Calculated properties

1. Li3Mg2, (110)-oriented slab, about 9 Å thick, with Cd for the outermost Li: PBE (remark: doubtful) density of electronic states g(E) within roughly 0.2 eV on either side of the Fermi level 0.650 states/eV per atom
2. MgZn3S3Te in Amm2: LDA hole effective mass m_h* harmonically averaged over directions 0.269 mₑ, excess enthalpy over a mechanical mixture of Amm2 Zn4S3Te and Amm2 Mg4S3Te -26.45 meV/atom
3. GeSi3C3Sn in P3m1, Sb substituting for Ge, 1 in 4: r2SCAN (remark: doubtful: it includes the strain energy of another functional's geometry) substitutional energy 1.89 eV
4. CoTiO3 in R-3, no. 148: r2SCAN calculated band gap 1.03 eV [lab value: band gap 2.28 eV]
5. La2PI2 in P-3m1, no. 164, 2D form, 2 layers: optB88-vdW work function 4.55 eV
6. ZrMoTeO8 in P3m1, sheet, 2 layers: rev-vdW-DF2 calculated E_g (direct) 3.159 eV
7. CdZnS2 in R3m, (11-20) surface, 7.9 Å film: LDA CBM depth below vacuum 4.39 eV
8. InAlN2, (11-20)-oriented slab, about 8 Å thick (on the ordered crystal's own axes): PBE CBM depth below vacuum 4.04 eV